{"compound": "TiGeO4", "space_group": "C2/m", "method": "evGW0@r2SCAN", "E_onset (α = 10 μm⁻¹) [eV]": 5.659, "R(589 nm) [%]": 11.75, "refractive index at 589 nm": 2.043, "imaginary refractive index (589 nm)": 0.000, "refractive index at 193 nm": 2.615, "imaginary refractive index (193 nm)": 0.965}
{"compound": "NaLaZr2O6", "space_group": "C2/c", "method": "PBEsol", "energy per atom referenced to the R3 structure [meV per atom]": 126.3}
{"compound": "gallium sesquiselenide", "space_group": "P6_1", "system": "at the lattice parameters of Ga2S3", "method": "PBEsol", "CBM effective mass [m₀]": 0.20}
{"compound": "MnCoPtAl", "space_group": "F-43m", "system": "+1% equibiaxial strain in (110)", "method": "PBEsol", "DOS near EF (about ±0.2 eV) [states/eV per atom]": 0.234, "average Fermi velocity [10⁵ m/s]": 6.950, "spin polarization around the Fermi energy [%]": 85.66, "largest local magnetic moment (spin contribution) [μB]": 3.373, "magnetocrystalline anisotropy energy (positive for an easy axis) [meV per atom]": -0.054, "K_MCA (> 0 for an easy axis) [MJ/m³]": -0.659}
{"compound": "NiIr3Ga4", "space_group": "Im-3m", "method": "PET-OMat-S (machine-learned potential)", "lowest optical-branch frequency at the BZ center (negative for an imaginary mode) [cm-1]": 75.49}
{"compound": "MoFe4Au", "space_group": "F-43m", "system": "(001) biaxial strain, ε∥ = +2%, ε⊥ = 0", "method": "PBEsol", "remark": "doubtful", "magnetization M [μ_B/atom]": 1.10}
{"compound": "Al3PAs2", "space_group": "I-4m2", "system": "at the lattice parameters of Ga3PAs2", "method": "LMBJ", "theoretical energy gap [eV]": 2.14}
{"compound": "Fe2TeS6", "space_group": "P4_2/mnm", "method": "LDA", "DOS near EF (about ±0.4 eV) [states/eV per atom]": 0.739, "spin polarization around the Fermi energy [%]": -9.70, "largest local magnetic moment (spin contribution) [μB]": 1.834}
{"compound": "LaAgGa2Al", "space_group": "I-4m2", "method": "BEEF-vdW", "DOS near EF (about ±0.2 eV) [states/eV per atom]": 0.282}
{"compound": "CuMg5", "space_group": "P4/mmm", "method": "BEEF-vdW", "remark": "doubtful", "DOS near EF (about ±0.2 eV) [states/eV per atom]": 0.380}
{"compound": "calcium dioxide", "space_group": "I4_1/amd", "measured": "CaO2 (CaC2 type, I4/mmm): formation enthalpy = -157.5 kcal/mol (298 K)", "method": "LDA", "ΔEf [eV per atom]": -1.46}
{"compound": "Zr3Pd", "space_group": "Pm-3n", "method": "TM", "mean atomic volume [Å³ per atom]": 20.2}
{"compound": "Rh2AlInO8", "space_group": "P-1", "method": "MGGAC", "DOS near EF (about ±0.4 eV) [states/eV per atom]": 0.530}
{"compound": "Ni6CoSi7", "space_group": "P4/mmm", "method": "MACE-MPA-0 (machine-learned potential)", "mean atomic volume [Å³ per atom]": 11.0}
{"compound": "MgZn2InGaO6", "space_group": "Pm", "method": "PBE0@PBE", "remark": "doubtful: the step to a band edge, which was taken from another method's bands, may not hold here", "theoretical energy gap [eV]": 3.45}
{"compound": "Kr", "space_group": "Im-3m", "system": "at 1.5 GPa", "method": "HSE06+D3", "mean atomic volume [Å³ per atom]": 40.6}
{"compound": "Ni2AgPt4", "space_group": "Imm2", "method": "r2SCAN", "ΔEf [eV per atom]": -0.01}
{"compound": "AsSb", "space_group": "P2_1/m", "method": "r2SCAN+rVV10", "ΔEf [eV per atom]": 0.08}
{"compound": "ScSnCl5", "space_group": "Immm", "method": "PET-MAD-S 1.6 (machine-learned potential)", "remark": "without LO-TO splitting", "ω_max(Γ) [cm-1]": 301}
{"compound": "In3Sc2N5", "space_group": "C2/m", "system": "+3% uniaxial deformation along [001]", "method": "r2SCAN", "largest Sc–ligand distance in the first coordination shell [Å]": 2.333, "mean lateral strain ε_lat [%]": -0.560}
{"compound": "SnSbF5", "space_group": "P1", "method": "OFR2", "remark": "doubtful: it includes the strain energy of another functional's geometry", "ΔEf [eV per atom]": -2.21}
{"compound": "MgBeZn4S6", "space_group": "Cm", "method": "revTPSS", "theoretical energy gap [eV]": 2.83}
{"compound": "LuNiSi", "space_group": "I4_1md", "system": "at the lattice parameters of CeNiSi", "method": "OFR2", "DOS near EF (about ±0.2 eV) [states/eV per atom]": 0.645}
{"compound": "CsVCl6", "space_group": "F-43m", "method": "PBEsol", "theoretical energy gap [eV]": 0.91}